[HSE06-D3//r2SCAN+rVV10] Sn(NEtMe)4 adsorbed on α-cristobalite SiO2(101) with 4.9 single silanols per nm², coverage 0.61 per nm², intact (remark: the same calculation in r2SCAN+rVV10 missed its lab check): E_slab+ads − E_slab − E_ads,free = -1.49 eV
[RPBE-D3//r2SCAN+rVV10] atomic Cl adsorbed on amorphous HfO2 with 6.7 F per nm², coverage 0.84 per nm² (remark: not checked against measurements; one small patch, and a learned potential made the glass; the surface is metastable, as it has a lower form): E_slab+ads − E_slab − E_ads,free = -1.12 eV, E_ads (vs. ½ Cl2) = 0.18 eV
[r2SCAN+rVV10//rev-vdW-DF2] atomic Br adsorbed on Mo(110) precovered with 23.2 B per nm², 1.12 nm² cell (remark: the same calculation in rev-vdW-DF2 missed its lab check on clean surfaces): chemisorption or physisorption energy (negative if bound) = -2.81 eV, coverage-induced change in adsorption energy from the clean surface (positive if weaker) = 1.43 eV
[RPA+rSE@PBEsol//r2SCAN+rVV10] HBr adsorbed on amorphous Al2O3 with 7.2 OH per nm², coverage 0.90 per nm², intact (remark: not checked against measurements; one small patch, and a learned potential made the glass; the surface is metastable, as it has a lower form; at best metastable, as a reacted form is lower in r2SCAN+rVV10): E_slab+ads − E_slab − E_ads,free = -0.43 eV
[ωB97M-V//r2SCAN+rVV10] AlMe2Cl/Si(100)-(2×1):F with one F on each dimer atom, coverage 0.85 per nm², intact (remark: not checked against measurements; counts from the monomer, though the vapour can be largely dimers; at best metastable, as a reacted form is lower in r2SCAN+rVV10): E_slab+ads − E_slab − E_ads,free = -1.01 eV
[optB88-vdW//rev-vdW-DF2] RuCp2 adsorbed on Ru(10-11) (remark: the same calculation in rev-vdW-DF2 missed its lab check): chemisorption or physisorption energy (negative if bound) = -1.27 eV, formation energy w.r.t. Ru(s) + CH4(g) + H2(g) = 10.70 eV